Calculated properties

ordered Cs0.5K0.5Cl (P4/mmm) was studied in PET-MAD-S 1.6 (machine-learned potential), where its bulk modulus equals 18 GPa.
Within MACE-MPA-0 (machine-learned potential), C3 N1 Ta2 W2 (Fmm2) is found to have a bulk modulus of 360 GPa.
Within PBEsol, O7 Sc2 Si1 Ti1 (Cm) is found to have a bulk modulus of 147 GPa.
Within PET-MAD-S 1.6 (machine-learned potential), TaW2MoN4 (P3m1) is found to have a bulk modulus of 296 GPa.
Ga1 In1 S1 Se1 (R3m) was studied in PBE+D3, where its bulk modulus equals 29 GPa.
Within PET-OMat-S (machine-learned potential), Cd1 Mg3 Mn2 O6 (Cm) is found to have a bulk modulus of 103 GPa.
Nb1 O4 V1 (Pmn21) was studied in SevenNet-l3i5 (machine-learned potential), where its bulk modulus equals 162 GPa.
As2 Co1 Li2 Mn1 (P-4m2) was studied in PET-OMat-S (machine-learned potential), where its bulk modulus equals 61 GPa.
Al2 I3 P3 Pt4 (P3m1) was studied in PET-OMAD-S (machine-learned potential), where its bulk modulus equals 76 GPa.
Within rev-vdW-DF2, InBNSb (P3m1) is found to have a bulk modulus of 83 GPa.
Within PET-OMAD-S+D3(BJ) (machine-learned potential), As1 Br3 Cl2 Mg4 (P-62m) is found to have a bulk modulus of 35 GPa.
Al3 In3 N8 Y2 (Cmm2) was studied in PBE, where its bulk modulus equals 136 GPa.
Within MACE-MPA-0 (machine-learned potential), Ge1 Si5 (C2/m) is found to have a bulk modulus of 83 GPa.
Ge6 Ti2 W1 (C222) was studied in PBEsol, where its bulk modulus equals 151 GPa.
As2 In4 P1 Sb1 (P-42m) was studied in PET-OMat-S+D3(BJ) (machine-learned potential), where its bulk modulus equals 52 GPa.
Ge4 O16 Si2 Sn1 Zr1 (Cm) was studied in MACE-MPA-0+D3(BJ) (machine-learned potential), where its bulk modulus equals 220 GPa.
Cd1 Hg1 S1 Te1 (R3m) was studied in PET-OMat-S (machine-learned potential), where its bulk modulus equals 38 GPa.
Within SevenNet-0 (machine-learned potential), ordered CdSe0.5S0.5 (P-4m2) is found to have a bulk modulus of 47 GPa.
Within PBE, Cd2 S1 Se1 Te2 Zn2 (Pmm2) is found to have a bulk modulus of 46 GPa.
Within SevenNet-l3i5 (machine-learned potential), As1 O8 P1 Sc2 (I-4m2) is found to have a bulk modulus of 148 GPa.
L10 PdAu was studied in PET-OMat-S (machine-learned potential), where its bulk modulus equals 149 GPa.
Co1 Fe2 Ni1 (P4/mmm) was studied in MACE-MPA-0 (machine-learned potential), where its bulk modulus equals 156 GPa.
ordered In0.8Al0.2As (R3m) was studied in PET-OMAD-S (machine-learned potential), where its bulk modulus equals 55 GPa.
ordered Ta0.25Nb0.75N (C2) was studied in PBE, where its bulk modulus equals 319 GPa.
MgCdZn2O4 (Amm2) was studied in LDA, where its bulk modulus equals 124 GPa.
Within PET-OMat-S (machine-learned potential), C3 Nb1 Ta2 (Immm) is found to have a bulk modulus of 307 GPa.
ordered Na0.25Li0.75I (Pm-3m) was studied in SevenNet-0 (machine-learned potential), where its bulk modulus equals 17 GPa.
Al3 As1 Ga2 P4 (R3m) was studied in PBEsol, where its bulk modulus equals 83 GPa.
Within PBEsol, zinc silicon nitride (ZnSiN2) (R3m) is found to have a bulk modulus of 187 GPa.
monoclinic aluminium niobate (C2/m) was studied in MACE-MPA-0 (machine-learned potential), where its bulk modulus equals 162 GPa.
B1 Nb2 P1 (P63/mmc) was studied in PBE, where its bulk modulus equals 208 GPa.
Within Stillinger-Weber (force field), Cd6 S1 Se5 (P31m) is found to have a bulk modulus of 55 GPa.